{"compound": "bare Mo(110) versus amorphous Si3N4 with 4.3 F and 4.3 NH per nm²", "system": "initial uptake of MoCl5 after the inhibitor (dimethylamino)trimethylsilane (100 Pa; a full layer wherever it stays), precursor at 10 Pa", "method": "transition-state theory on r2SCAN+rVV10 (no better than guessing on published processes)", "remark": "this method missed its lab check on sticking probabilities; first steps on ideal surfaces, not a film's selectivity; one patch of a glass that a learned potential made; the limits are for a further step that takes 1 s or no time; the slab has a lower form; this approach missed its lab check on selectivity; uptake on Mo(110) may be too high", "lower limit of log10 of the uptake rate on Mo(110) over that on fluorinated Si3N4 (250 °C)": 0.5, "lower limit of log10 of the uptake rate on Mo(110) over that on fluorinated Si3N4 (400 °C)": 1.3, "lower limit of log10 of the uptake rate on Mo(110) over that on fluorinated Si3N4 (550 °C)": 1.8, "upper limit of log10 of the uptake rate on Mo(110) over that on fluorinated Si3N4 (250 °C)": 3.7, "upper limit of log10 of the uptake rate on Mo(110) over that on fluorinated Si3N4 (400 °C)": 3.8, "upper limit of log10 of the uptake rate on Mo(110) over that on fluorinated Si3N4 (550 °C)": 3.9}